Computed values

RPBE//rev-vdW-DF2 predicts that cyclo[C(CHO)CHCHCHCH]* + O* → cyclo[C(CO)CHCHCHCH]* + OH* on Rh(100) has an activation barrier from the separately adsorbed reactants of 0.91 eV.